When ZrSiTe (space group P4/nmm) is calculated with LDA, the lowest optical phonon at the zone centre (negative if imaginary) is 86.36 cm⁻¹.

We ran MACE-MPA-0 (machine-learned potential) on hexagonal TiGe (space group P6_3/mmc, no. 194) and found that its lowest optical phonon at the zone centre (negative if imaginary) is 85.05 cm⁻¹.

We ran SevenNet-0 (machine-learned potential) on HfTa3C4 (space group Pm-3m) and found that its lowest optical phonon at the zone centre (negative if imaginary) is 62.95 cm⁻¹.

When rhombohedral HgSnCO (space group R3m, no. 160) (shear strain of +5.4% between the [1-100] and [0001] directions) is calculated with WC, the lowest optical phonon at the zone centre (negative if imaginary) is 32.97 cm⁻¹.

When tetragonal Sn2PbP2 (space group P-4m2, no. 115) is calculated with PET-MAD-S 1.6 (machine-learned potential), the lowest optical phonon at the zone centre (negative if imaginary) is -57.84 cm⁻¹.

When Hf5NbC3N3 (space group P3m1) is calculated with MACE-MPA-0 (machine-learned potential), the lowest optical phonon at the zone centre (negative if imaginary) is 63.45 cm⁻¹.

When cubic Sr3Hg (space group Fm-3m, no. 225) (constrained to the Sr3In lattice) is calculated with PW91, the lowest optical phonon at the zone centre (negative if imaginary) is 21.50 cm⁻¹.

When 2H-copper indium oxide (space group P6_3/mmc, no. 194) is calculated with GGA-PBE, the lowest optical phonon at the zone centre (negative if imaginary) is 35.03 cm⁻¹.

When monoclinic arsenic triselenide (space group C2/m, no. 12) is calculated with SevenNet-l3i5+D3(BJ) (machine-learned potential), the lowest optical phonon at the zone centre (negative if imaginary) is 55.02 cm⁻¹.

When orthorhombic PtCoSi2 (space group Pmn2_1, no. 31) is calculated with MACE-MPA-0 (machine-learned potential), the lowest optical phonon at the zone centre (negative if imaginary) is 71.03 cm⁻¹.

We ran GGA-PBE on trigonal Ag2PtF6 (space group P-3m1, no. 164) (remark: doubtful) and found that its lowest optical phonon at the zone centre (negative if imaginary) is -107.1 cm⁻¹.

When LaYAl2O6 (space group R32) is calculated with GGA-PBE, the lowest optical phonon at the zone centre (negative if imaginary) is -83.78 cm⁻¹, the mean electronic relative permittivity is 4.462, the long-wavelength refractive index (mean over directions) is 2.112 and the birefringence (extraordinary less ordinary index) is -0.037.

When monoclinic PtRu3GeSi3 (space group Pm, no. 6) is calculated with MACE-MPA-0 (machine-learned potential), the lowest optical phonon at the zone centre (negative if imaginary) is 85.17 cm⁻¹.

We ran LDA on rhombohedral CuGaAsCl (space group R3m, no. 160) and found that its lowest optical phonon at the zone centre (negative if imaginary) is 65.35 cm⁻¹.

We ran GGA-PBEsol on cubic TaCo2 (space group Fd-3m, no. 227) and found that its lowest optical phonon at the zone centre (negative if imaginary) is -63.64 cm⁻¹.

When tetragonal NbCrN (space group P4/nmm, no. 129) (-1.5% (001) biaxial strain, out-of-plane dimension fixed) is calculated with GGA-PBE, the lowest optical phonon at the zone centre (negative if imaginary) is 140.0 cm⁻¹.